First-principles data

monoclinic HfO2, O-site S, charge +1, spin 1/2, on the O site with 3 Hf at a mean 2.08 Å, about C1 symmetry, nucleus: O with 4 Hf at 2.16 to 2.28 Å, 2.82 Å from the atom with the most spin / HSE06 (remark: this charge is never the stable one) / isotropic ¹⁷O HFCC: -18.3 MHz / b(¹⁷O) in A∥ = a + 2b: -7.82 MHz / ¹⁷O nuclear quadrupole coupling e²Qq/h: -0.62 MHz / electric field gradient asymmetry parameter: 0.26 / net spin within the atom's Voronoi cell: 0.051 electrons / N_s↑ − N_s↓ in the atom's PAW sphere: 0.002 electrons
reaction of adsorbed Zn(C2H5)2 with adsorbed MoOF4 to form adsorbed Zn(C2H5)2F and MoOF3 on Mo(110) / rev-vdW-DF2 (remark: this method puts whole depositions too far uphill; a bond is so stretched that an adsorbate may be little more than its pieces) / surface reaction energy ΔE, each adsorbate in its own cell: -0.38 eV
gas-phase dissociative electron attachment e⁻ + SnMe2(OMe) → SnMe(OMe)⁻ + CH3 / PBE0-D3(BJ)//ωB97X-D3(BJ) (remark: not checked against measurements) / thermochemical threshold at 0 K: 0.56 eV
a-In-Zn-O (cation ratio In:Zn = 1:3), O atom (bonded to 2 In and 2 Zn at 1.97 to 2.18 Å) (the lower in coupling of 2 such), pristine, quenched model 3 / r²SCAN (remark: such values missed their lab check; a learned potential made the glass) / oxygen-17 quadrupolar coupling C_Q: -1.60 MHz / quadrupolar asymmetry parameter η_Q: 0.36